Computed values

At the PBEsol level, Pr5Pt2Bi (space group I4/mcm) (remark: 4f moments left out) shows a net magnetic moment μ of 0.00 μ_B/atom.

According to r2SCAN, CsSc4Zr2N7 (space group R-3m) has a net magnetic moment μ of 0.00 μ_B/atom.

At the r2SCAN level, Sc2CoAl3 (space group P63/mmc) shows a net magnetic moment μ of 0.04 μ_B/atom.

According to B3LYP, Cu16Zn8ThGe7S32 (space group Cm) has a net magnetic moment μ of 0.00 μ_B/atom.

According to r2SCAN, Si37C35 (space group P3m1) has a net magnetic moment μ of 0.00 μ_B/atom.

According to HSE06+D3, LuAlTeS2 (space group R-3m) has a net magnetic moment μ of 0.00 μ_B/atom.

According to r2SCAN+rVV10, beta-LiGaO2 has a net magnetic moment μ of 0.00 μ_B/atom.

According to r2SCAN, Cu3Sb (space group P21/c) has a net magnetic moment μ of 0.00 μ_B/atom.

At the r2SCAN level, ordered Hf0.5Zr0.5Ni (space group Pmma) shows a net magnetic moment μ of 0.00 μ_B/atom.

At the r2SCAN level, Sc6Mg2B8F (space group P-3m1) shows a net magnetic moment μ of 0.00 μ_B/atom.

At the r2SCAN level, NaTaB3 (space group R-3m) shows a net magnetic moment μ of 0.00 μ_B/atom.

At the r2SCAN+rVV10 level, LaCu3 (space group Pmma) shows a net magnetic moment μ of 0.00 μ_B/atom.

According to r2SCAN+rVV10, GeNb2Te4 (space group P2/m) has a net magnetic moment μ of 0.00 μ_B/atom.

At the r2SCAN level, V2W3Sn (space group P4/nmm) (remark: the magnetic order is undecided) shows a net magnetic moment μ of 0.00 μ_B/atom.

According to r2SCAN, CaNi10Zn19 (space group P-1) has a net magnetic moment μ of 0.00 μ_B/atom.

At the r2SCAN+rVV10 level, BaCd4Al12Se9S12 (space group Cmm2) shows a net magnetic moment μ of 0.00 μ_B/atom.

According to r2SCAN, V3Ni9Cu3Zn (space group P21/m) has a net magnetic moment μ of 0.00 μ_B/atom.

According to r2SCAN, In4AlN5 (space group C2221) has a net magnetic moment μ of 0.00 μ_B/atom.

According to r2SCAN, ordered Na0.5Li0.5Sr2Co8Al6Si2 (space group P4mm) has a net magnetic moment μ of 0.00 μ_B/atom.

At the r2SCAN level, ZnSc5GaAl4O16 (space group P21/m) shows a net magnetic moment μ of 0.00 μ_B/atom.

At the r2SCAN+rVV10 level, KBaGaC6 (space group P-3m1) shows a net magnetic moment μ of 0.00 μ_B/atom.

At the r2SCAN level, CaZnS2 (space group P63mc) shows a net magnetic moment μ of 0.00 μ_B/atom.

At the r2SCAN level, Li3Mg6TiTaO12 (space group F222) shows a net magnetic moment μ of 0.00 μ_B/atom.

At the r2SCAN+rVV10 level, AgCuMgSiTe4 (space group I-4) shows a net magnetic moment μ of 0.00 μ_B/atom.

At the r2SCAN level, Ba2Lu2Se5 (space group Cmc21) shows a net magnetic moment μ of 0.00 μ_B/atom.

At the r2SCAN level, Ca2Zr5O12 (space group P-1) shows a net magnetic moment μ of 0.00 μ_B/atom.

According to r2SCAN+U, Ba2Sr3V3O13 (space group P-3) has a net magnetic moment μ of 0.00 μ_B/atom.

According to r2SCAN, Fe4Pd5B (space group Cm) has a net magnetic moment μ of 1.29 μ_B/atom.

At the r2SCAN+rVV10 level, Bi3SbTe6 (space group P21/m) shows a net magnetic moment μ of 0.00 μ_B/atom.

At the r2SCAN level, CsNaLiAlO3 (space group Cc) shows a net magnetic moment μ of 0.00 μ_B/atom.

At the r2SCAN level, Ce2AsO2 (space group I4/mmm) (remark: the magnetic order is undecided) shows a net magnetic moment μ of 0.00 μ_B/atom.

According to r2SCAN+rVV10, Be6BPO4N4 (space group Pmn21) has a net magnetic moment μ of 0.00 μ_B/atom.